Calculated properties

When Fe12GeN4 (Im-3, cubic) is calculated with a learned potential, which relaxed it where DFT didn't, the volume, as a learned potential alone relaxes it is 10.67 Å³ per atom, the formation energy, as a learned potential alone relaxes it is 0.051 eV per atom and the energy above rivals, as a learned potential alone relaxes it is 101 meV per atom.